Computed values

According to DFT (r2SCAN), a Ga atom (bonded to 4 O; 3.49 Å from the defect) at an O vacancy (charge 0; the missing O was bonded to 1 In and 3 Zn; nearest metals In at 1.6 Å, Zn at 1.8 Å, Zn at 2.2 Å, Zn at 2.6 Å and In at 3.2 Å) in InGaZnO4 (amorphous) (remark: such values missed their lab check; a learned potential made the glass) has a ⁷¹Ga NMR quadrupolar coupling parameter C_Q of 19.5 MHz and an asymmetry ηQ of the quadrupole coupling tensor of 0.28.